Calculated properties

compound & functional & remark & formation energy (reference species: Mo(s), HI(g), H2(g)) [eV] \\
\hline
MoI on Mo(321) & r2SCAN+rVV10//rev-vdW-DF2 & the same calculation in rev-vdW-DF2 missed its lab check; some starts fell apart, so it may be short-lived & -2.44 \\